Computed values

According to r2SCAN meta-GGA, UBa<sub>3</sub>N<sub>4</sub> (Fmm2, no. 42) has a largest phonon frequency in the Brillouin zone of 665 cm^-1 and a highest LO phonon frequency at Γ of 657 cm^-1. At the r2SCAN meta-GGA level, ThAsO<sub>4</sub>F (C2/m, no. 12) shows a largest phonon frequency in the Brillouin zone of 997 cm^-1, a highest LO phonon frequency at Γ of 997 cm^-1, an average phonon frequency of 352 cm^-1, an equivalent Debye temperature for the first phonon frequency moment of 676 K, a widest phononic band gap of 207 cm^-1 and an E<sub>ZPE</sub> of 65.5 meV per atom. According to r2SCAN meta-GGA, ordered Cs<sub>0.25</sub>Na<sub>0.75</sub>Li<sub>3</sub>GeO<sub>4</sub> (I4/m, no. 87) has a largest phonon frequency in the Brillouin zone of 831 cm^-1, a highest LO phonon frequency at Γ of 831 cm^-1, an average phonon frequency of 373 cm^-1, an equivalent Debye temperature for the first phonon frequency moment of 716 K, a widest phononic band gap of 112 cm^-1 and an E<sub>ZPE</sub> of 69.5 meV per atom. According to r2SCAN+rVV10, InSbS (C2/m, no. 12) has a largest phonon frequency in the Brillouin zone of 296 cm^-1, a highest LO phonon frequency at Γ of 286 cm^-1, an average phonon frequency of 151 cm^-1, an equivalent Debye temperature for the first phonon frequency moment of 291 K, a widest phononic band gap of 41 cm^-1 and an E<sub>ZPE</sub> of 28.2 meV per atom. According to r2SCAN+rVV10, Ta<sub>3</sub>SBr<sub>7</sub> (Cm, no. 8) has a largest phonon frequency in the Brillouin zone of 424 cm^-1, a highest LO phonon frequency at Γ of 424 cm^-1, an average phonon frequency of 160 cm^-1, an equivalent Debye temperature for the first phonon frequency moment of 308 K, a widest phononic band gap of 88 cm^-1 and an E<sub>ZPE</sub> of 29.8 meV per atom. At the r2SCAN meta-GGA level, Ni<sub>2</sub>Hf<sub>3</sub>Si<sub>3</sub> (Cmcm, no. 63) shows a largest phonon frequency in the Brillouin zone of 416 cm^-1, an average phonon frequency of 223 cm^-1, an equivalent Debye temperature for the first phonon frequency moment of 428 K, a widest phononic band gap of 76 cm^-1, an E<sub>ZPE</sub> of 41.5 meV per atom and a specific heat at constant volume at 298 K of 0.241 J/g·K. At the r2SCAN+rVV10 level, C<sub>5</sub>H<sub>8</sub>N<sub>2</sub>S (Cmcm, no. 63) (remark: has imaginary modes) shows a largest phonon frequency in the Brillouin zone of 3248 cm^-1 and a highest LO phonon frequency at Γ of 3248 cm^-1. At the r2SCAN meta-GGA level, half-Heusler NiTbSb (F-43m, no. 216) shows a largest phonon frequency in the Brillouin zone of 187 cm^-1, a highest LO phonon frequency at Γ of 186 cm^-1, an average phonon frequency of 138 cm^-1, an equivalent Debye temperature for the first phonon frequency moment of 264 K, a widest phononic band gap of 0 cm^-1 and an E<sub>ZPE</sub> of 25.6 meV per atom.